Nb3W (space group Cmmm); r2SCAN; shear modulus 40 GPa; Young's modulus E 113 GPa
Ca4TlPb3 (space group P4/mmm); r2SCAN; shear modulus 10 GPa; Young's modulus E 27 GPa
AlBSe3 (space group Cc); r2SCAN+D4; shear modulus 31 GPa; Young's modulus E 77 GPa
Ag2InGaTe2Se2 (space group C2); r2SCAN; shear modulus 15 GPa; Young's modulus E 41 GPa
Mg4Al2Te7 (space group C2); r2SCAN; shear modulus 14 GPa; Young's modulus E 37 GPa
Ta3Zn2InC (space group Fd-3m); r2SCAN; shear modulus 104 GPa; Young's modulus E 263 GPa
Zn11SiSb10 (space group P1); r2SCAN; shear modulus 36 GPa; Young's modulus E 89 GPa
Ti3MnCo4Sn3Sb (space group P-43m); r2SCAN; shear modulus 55 GPa; Young's modulus E 144 GPa
CaGdTiNbO7 (space group Imma); r2SCAN; shear modulus 104 GPa; Young's modulus E 260 GPa
YHg2 (space group P-62m); PBEsol; shear modulus 41 GPa; Young's modulus E 104 GPa
CaLu3Sc4Ir8 (space group Pm-3m); r2SCAN; shear modulus 71 GPa; Young's modulus E 184 GPa
Nb12Ge3Sb (space group Fm-3); r2SCAN; shear modulus 67 GPa; Young's modulus E 178 GPa